Calculated properties

| compound | system | method | remark | O 1s ΔBE due to the defect (initial state, single atom, r = 3.6 Å from the defect centre) [eV] | O 1s ΔBE due to the defect (initial state, single atom, r = 3.9 Å from the defect centre) [eV] | Zn 2p ΔBE due to the defect (initial state, single atom, r = 4.1 Å from the defect centre) [eV] | O 1s ΔBE due to the defect (initial state, single atom, r = 4.4 Å from the defect centre) [eV] | O 1s ΔBE due to the defect (initial state, single atom, r = 5.0 Å from the defect centre) [eV] | In 3d ΔBE due to the defect (initial state, single atom, r = 5.0 Å from the defect centre) [eV] |
|---|---|---|---|---|---|---|---|---|---|
| all-amorphous SiO2-on-InGaZnO4 stack | O vacancy with added 2 H (charge +4; 6.0 Å into the amorphous InGaZnO4 from the interface; nearest its centre are O at 2.0 Å, O at 2.2 Å and H at 2.3 Å) in a stack | PBEsol on HSE06 geometries | atoms' shifts narrowly missed their lab check; one small model of the interface; includes a wider rearrangement of the stack; an unsure alignment; the passivant doesn't stay bonded at the defect | 0.70 | 0.59 | 0.77 | 1.09 | 0.45 | 0.54 |